Simulation summary

At the r2SCAN+rVV10 level, a 5-atom palladium nucleus on the clean ZrN(100) surface (most stable horizontal arrangement) shows a shortest Pd-Pd distance in the cluster of 2.68 Å, a d_min(N_surf) of 2.13 Å, a Q_Bader of the cluster of -2.25 e, a cluster net spin magnetic moment from Hirshfeld analysis of 0.0 μB and a cluster–substrate binding energy excluding the relaxation of the detached cluster (positive = bound) of 11.55 eV.